DFT results

[PET-OMat-S (machine-learned potential)] orthorhombic HgAs₂ in No. 33: formation energy = 0.09 eV per atom
[r²SCAN] rhombohedral CsK₂InCl₆ in No. 146: formation energy = -1.93 eV per atom
[r²SCAN] rhombohedral Au₂ZnSb in No. 160: formation energy = -0.06 eV per atom
[MS0] monoclinic Rb₂SnCd₂Te₄ in No. 12: formation energy = -0.67 eV per atom
[r²SCAN-L] tetragonal Ta₂Hf₅ in No. 139: formation energy = 0.11 eV per atom
[vdW-DF2] monoclinic BaCu₂SiTe₃Se in No. 8 (remark: doubtful: it relaxed to a cell whose proportions differ from the given one's by over 8%): formation energy = -0.55 eV per atom
[PBEsol+D3] cubic Mg₇In in No. 225: formation energy = -0.06 eV per atom
[PET-OMAD-S (machine-learned potential)] orthorhombic Mg₂VAs₃ in No. 36: formation energy = -0.16 eV per atom
[LDA] orthorhombic TaNb₂Si₆ in No. 21 (remark: doubtful: it includes the strain energy of another functional's geometry): formation energy = -0.61 eV per atom
[PBEsol] tetragonal CsNaS in No. 129: formation energy = -1.11 eV per atom
[HSE06] tetragonal Sn₂CGe in No. 115 (remark: doubtful: it includes the strain energy of another functional's geometry): formation energy = 0.64 eV per atom
[rev-vdW-DF2] tetragonal BaPdSnSi₂ in No. 107: formation energy = -0.43 eV per atom
[LDA] Mg2ScNi3 in P4/mmm (remark: doubtful: it includes the strain energy of another functional's geometry): formation energy = -0.25 eV per atom
[PBEsol] rhombohedral SrCrF₆ in No. 166: formation energy = -3.05 eV per atom
[PBEsol] cubic Tl₂PtF₆ in No. 225: formation energy = -1.62 eV per atom
[SevenNet-l3i5 (machine-learned potential)] AgCuAlTe3 in P1: formation energy = -0.24 eV per atom
[PET-OMat-S (machine-learned potential)] rhombohedral ordered In₀.₂₅Ga₀.₇₅P₀.₅Sb₀.₅ in No. 160: formation energy = -0.15 eV per atom
[LDA] monoclinic Sr₂CuIn₃ in No. 8 (remark: doubtful: it includes the strain energy of another functional's geometry): formation energy = -0.39 eV per atom
[optPBE-vdW] cubic MgPtCuTl in No. 216: formation energy = -0.17 eV per atom
[r²SCAN] rhombohedral K₂AlTlI₆ in No. 146: formation energy = -1.22 eV per atom
[vdW-DF3-opt2] tetragonal Pb₂ZnSnTe₄ in No. 99: formation energy = -0.26 eV per atom
[HSE06] tetragonal YAu₂Ga₂ in No. 139: formation energy = -0.64 eV per atom
[PET-MAD-S 1.6 (machine-learned potential)] Na4TlI5 in Immm: formation energy = -1.45 eV per atom
[HSE06] orthorhombic HfZr₂NbN₄ in No. 47 (remark: doubtful: it includes the strain energy of another functional's geometry): formation energy = -1.63 eV per atom
[r²SCAN+D4] SrHOI in P63mc: formation energy = -2.12 eV per atom
[revTPSS] trigonal KCu₃S₂ in No. 164 (remark: doubtful: it includes the strain energy of another functional's geometry): formation energy = -0.39 eV per atom
[PBEsol] tetragonal FeCo₂Al₄ in No. 139: formation energy = -0.44 eV per atom
[HSE06] rhombohedral Hf₃S in No. 167: formation energy = -0.69 eV per atom
[TM] rhombohedral Nb₃Mo₄ in No. 160 (remark: doubtful: it includes the strain energy of another functional's geometry): formation energy = -0.10 eV per atom
[LDA] orthorhombic MgZn₂S₂Te in No. 44 (remark: doubtful: it includes the strain energy of another functional's geometry): formation energy = -0.83 eV per atom
[r²SCAN] Hf2N2O in C2/m: formation energy = -2.39 eV per atom
[LDA] Cs2SrPb2Se2S2 in C2/m: formation energy = -1.15 eV per atom